DFT results

With r2SCAN+rVV10, we obtain for a free-standing (100) film of 8 cation layers cut from tetragonal (P42/nmc) Hf0.5Zr0.5O2 (indexed on a 3.6 × 3.6 × 5.2 Å cell, Hf and Zr in alternate planes, 2×1 cell, bare) (remark: not checked against measurements; it may have no barrier to the lower form; only metastable) a mean bond length in cation layer 1 (counted from the face with the higher vacuum level) of 2.048 Å, a mean bond length in cation layer 2 (counted from the face with the higher vacuum level) of 2.140 Å, a mean bond length in cation layer 3 (counted from the face with the higher vacuum level) of 2.146 Å, a mean bond length in cation layer 4 (counted from the face with the higher vacuum level) of 2.143 Å, a mean bond length in cation layer 5 (counted from the face with the higher vacuum level) of 2.142 Å and a mean bond length in cation layer 6 (counted from the face with the higher vacuum level) of 2.167 Å.

Calculations on a free-standing (112) slab of tetragonal (P42/nmc) HfO2 with 3 cation layers (clean slab with symmetry constraints, indexed to a 3.6 × 3.6 × 5.2 Å bulk cell) with r2SCAN+rVV10 (remark: not checked against measurements; keeps its phase only while its symmetry is held) yield a mean bond length in cation layer 1 (counted from the surface, mean of both faces) of 2.044 Å and a mean bond length in cation layer 2 (counted from the surface, mean of both faces) of 2.029 Å.

Calculations on a free-standing (110) slab of polar orthorhombic (Pca21) ZrO2 with 6 cation layers (polar c axis, bare surfaces) with r2SCAN+rVV10 (remark: not checked against measurements) yield a mean bond length in cation layer 1 (counted from the surface, mean of both faces) of 2.075 Å, a mean bond length in cation layer 2 (counted from the surface, mean of both faces) of 2.142 Å and a mean bond length in cation layer 3 (counted from the surface, mean of both faces) of 2.145 Å.

With r2SCAN+rVV10, we obtain for a free-standing brookite TiO2(001) slab with 6 cation layers (indexed in a 9.2 × 5.4 × 5.1 Å basis, double-sided H2O adsorption, 1 per side per 50 Å² cell) (remark: not checked against measurements) a mean bond length in cation layer 1 (counted from the surface, mean of both faces) of 1.887 Å, a mean bond length in cation layer 2 (counted from the surface, mean of both faces) of 1.938 Å and a mean bond length in cation layer 3 (counted from the surface, mean of both faces) of 1.942 Å.